Task: estimate the MACE-MPA-0+D3(BJ) (machine-learned potential) result for ScAlWO6 (P-31c).
Answer: second-order elastic constant C44 103.8 GPa, Poisson's ratio νH in the Hill approximation 0.289, longitudinal wave speed cL in a polycrystal 7.400 km/s, polycrystalline transverse sound velocity 4.032 km/s and Debye temperature (elastic) 607.5 K

Q: What does SevenNet-0 (machine-learned potential) give for NbPd2Al (P4/mmm)?
A: The second-order elastic constant C44 is 42.27 GPa, the Poisson's ratio νH in the Hill approximation is 0.408, the longitudinal wave speed cL in a polycrystal is 4.429 km/s, the polycrystalline transverse sound velocity is 1.742 km/s and the Debye temperature (elastic) is 235.0 K.

Task: estimate the PET-OMAD-S+D3(BJ) (machine-learned potential) result for In4GaAlN6 (P3m1).
Answer: second-order elastic constant C44 49.92 GPa, Poisson's ratio νH in the Hill approximation 0.327, Vickers hardness predicted by an empirical model 8.976 GPa, longitudinal wave speed cL in a polycrystal 5.983 km/s, polycrystalline transverse sound velocity 3.033 km/s and Debye temperature (elastic) 422.9 K

Task: estimate the PET-MAD-S 1.6 (machine-learned potential) result for Ga2AlPAs2 (I-4m2).
Answer: second-order elastic constant C44 54.62 GPa, Poisson's ratio νH in the Hill approximation 0.246, Vickers hardness predicted by an empirical model 6.428 GPa, longitudinal wave speed cL in a polycrystal 5.371 km/s, polycrystalline transverse sound velocity 3.119 km/s and Debye temperature (elastic) 367.9 K

Task: estimate the PET-OMat-S (machine-learned potential) result for Au4SnSb (P4/mmm).
Answer: second-order elastic constant C44 6.69 GPa, Poisson's ratio νH in the Hill approximation 0.433, longitudinal wave speed cL in a polycrystal 2.823 km/s, polycrystalline transverse sound velocity 0.969 km/s and Debye temperature (elastic) 119.4 K

Task: estimate the MACE-MPA-0 (machine-learned potential) result for Ta2V3Ni (R-3m).
Answer: second-order elastic constant C44 75.71 GPa, Poisson's ratio νH in the Hill approximation 0.324, longitudinal wave speed cL in a polycrystal 5.263 km/s, polycrystalline transverse sound velocity 2.687 km/s and Debye temperature (elastic) 365.7 K

Q: What does PET-OMat-S (machine-learned potential) give for V2Ru (P-3m1)?
A: The second-order elastic constant C44 is 120.4 GPa, the Poisson's ratio νH in the Hill approximation is 0.308, the longitudinal wave speed cL in a polycrystal is 6.548 km/s, the polycrystalline transverse sound velocity is 3.449 km/s and the Debye temperature (elastic) is 483.1 K.

Q: What does SevenNet-l3i5 (machine-learned potential) give for Zn2GeSiP4 (I-4)?
A: The second-order elastic constant C44 is 42.31 GPa, the Poisson's ratio νH in the Hill approximation is 0.302, the longitudinal wave speed cL in a polycrystal is 5.622 km/s, the polycrystalline transverse sound velocity is 2.996 km/s and the Debye temperature (elastic) is 367.3 K.

Q: What does PET-OMat-S (machine-learned potential) give for YInW2O8 (P-3m1)?
A: The second-order elastic constant C44 is 5.49 GPa, the Poisson's ratio νH in the Hill approximation is 0.338, the longitudinal wave speed cL in a polycrystal is 2.954 km/s, the polycrystalline transverse sound velocity is 1.461 km/s and the Debye temperature (elastic) is 178.6 K.

Task: estimate the PET-OMat-S (machine-learned potential) result for YPt3B2 (P6/mmm).
Answer: second-order elastic constant C44 59.26 GPa, Poisson's ratio νH in the Hill approximation 0.321, longitudinal wave speed cL in a polycrystal 4.813 km/s, polycrystalline transverse sound velocity 2.472 km/s and Debye temperature (elastic) 340.2 K

Q: What does PET-OMat-S (machine-learned potential) give for WNi3Cu2 (P4/mmm)?
A: The second-order elastic constant C44 is 127.4 GPa, the Poisson's ratio νH in the Hill approximation is 0.323, the longitudinal wave speed cL in a polycrystal is 5.079 km/s, the polycrystalline transverse sound velocity is 2.599 km/s and the Debye temperature (elastic) is 378.7 K.

Task: estimate the PET-OMat-S (machine-learned potential) result for Al5P2As2Sb (I-4m2).
Answer: second-order elastic constant C44 48.01 GPa, Poisson's ratio νH in the Hill approximation 0.264, Vickers hardness predicted by an empirical model 5.757 GPa, longitudinal wave speed cL in a polycrystal 6.005 km/s, polycrystalline transverse sound velocity 3.402 km/s and Debye temperature (elastic) 392.6 K

Task: estimate the PET-OMat-S (machine-learned potential) result for KCdP (P6_3/mmc).
Answer: second-order elastic constant C44 11.82 GPa, Poisson's ratio νH in the Hill approximation 0.228, longitudinal wave speed cL in a polycrystal 3.916 km/s, polycrystalline transverse sound velocity 2.324 km/s and Debye temperature (elastic) 249.6 K

Task: estimate the MACE-MPA-0 (machine-learned potential) result for BaPbSe2 (P6_3/mmc).
Answer: second-order elastic constant C44 26.73 GPa, Poisson's ratio νH in the Hill approximation 0.272, longitudinal wave speed cL in a polycrystal 3.350 km/s, polycrystalline transverse sound velocity 1.876 km/s and Debye temperature (elastic) 192.6 K

Q: What does GGA-PBEsol give for chalcopyrite silver thioaluminate?
A: The second-order elastic constant C44 is 25.64 GPa, the maximum zone-centre vibrational frequency of the computational cell is 435.4 1/cm, the Poisson's ratio νH in the Hill approximation is 0.370, the longitudinal wave speed cL in a polycrystal is 5.073 km/s, the polycrystalline transverse sound velocity is 2.301 km/s and the Debye temperature (elastic) is 281.4 K.

Task: estimate the MACE-MPA-0 (machine-learned potential) result for Zr4CdGa (I422).
Answer: second-order elastic constant C44 45.55 GPa, Poisson's ratio νH in the Hill approximation 0.360, longitudinal wave speed cL in a polycrystal 4.251 km/s, polycrystalline transverse sound velocity 1.988 km/s and Debye temperature (elastic) 238.4 K

Q: What does GGA-PBEsol give for CoSnSb (F-43m)?
A: The second-order elastic constant C44 is 17.25 GPa, the Poisson's ratio νH in the Hill approximation is 0.379, the longitudinal wave speed cL in a polycrystal is 4.133 km/s, the polycrystalline transverse sound velocity is 1.824 km/s and the Debye temperature (elastic) is 227.9 K.

Task: estimate the PET-OMat-S (machine-learned potential) result for ZrTaAs2 (P-6m2).
Answer: second-order elastic constant C44 113.2 GPa, Poisson's ratio νH in the Hill approximation 0.312, longitudinal wave speed cL in a polycrystal 4.817 km/s, polycrystalline transverse sound velocity 2.516 km/s and Debye temperature (elastic) 311.9 K

Task: estimate the Stillinger-Weber (force field) result for Cd4Zn2S3Se3 (P3m1).
Answer: second-order elastic constant C44 33.67 GPa, Poisson's ratio νH in the Hill approximation 0.263, longitudinal wave speed cL in a polycrystal 4.699 km/s, polycrystalline transverse sound velocity 2.666 km/s and Debye temperature (elastic) 303.8 K

Q: What does PET-OMat-S (machine-learned potential) give for LaPdP (I4_1md)?
A: The second-order elastic constant C44 is 33.15 GPa, the Poisson's ratio νH in the Hill approximation is 0.342, the longitudinal wave speed cL in a polycrystal is 4.526 km/s, the polycrystalline transverse sound velocity is 2.221 km/s and the Debye temperature (elastic) is 267.6 K.

Task: estimate the Stillinger-Weber (force field) result for Zn5S2Se2Te (I-4m2).
Answer: second-order elastic constant C44 31.37 GPa, Poisson's ratio νH in the Hill approximation 0.339, longitudinal wave speed cL in a polycrystal 5.046 km/s, polycrystalline transverse sound velocity 2.492 km/s and Debye temperature (elastic) 293.4 K

Task: estimate the PET-MAD-S 1.6 (machine-learned potential) result for CaMgSe2 (R-3m).
Answer: second-order elastic constant C44 40.62 GPa, Poisson's ratio νH in the Hill approximation 0.233, longitudinal wave speed cL in a polycrystal 5.210 km/s, polycrystalline transverse sound velocity 3.074 km/s and Debye temperature (elastic) 355.3 K

Q: What does PET-OMAD-S (machine-learned potential) give for Ga2AlB2P5 (R3m)?
A: The second-order elastic constant C44 is 50.04 GPa, the Poisson's ratio νH in the Hill approximation is 0.260, the Vickers hardness predicted by an empirical model is 8.751 GPa, the longitudinal wave speed cL in a polycrystal is 7.207 km/s, the polycrystalline transverse sound velocity is 4.104 km/s and the Debye temperature (elastic) is 532.9 K.

Q: What does PET-OMat-S (machine-learned potential) give for RhAl3 (P6_3/mmc)?
A: The second-order elastic constant C44 is 41.81 GPa, the Poisson's ratio νH in the Hill approximation is 0.326, the longitudinal wave speed cL in a polycrystal is 6.373 km/s, the polycrystalline transverse sound velocity is 3.240 km/s and the Debye temperature (elastic) is 433.1 K.